DFT results

When La4IrIn3 (P4/mmm) is calculated with r2SCAN (remark: metallic, and in good metals electrons carry most of the heat), the bulk over shear modulus is 2.76, the longitudinal sound speed is 3.21 km/s, the transverse sound speed is 1.58 km/s, the mean sound speed is 1.78 km/s, the Debye temperature is 173 K and the minimum lattice thermal conductivity is 0.38 W/(m K).
When Sc4Fe7Ge6 (#229) is calculated with r2SCAN, the unscreened plasma energy of free electrons is 2.55 eV, the lowest plasmon is 17.51 eV, the plasmonic quality −ε1/ε2 at 633 nm is 0.04, the sunlight absorbed by an opaque piece is 43 %, the daylight through a 10 nm film is 27 % and the mean interband ε2 from 800 to 2500 nm is 41.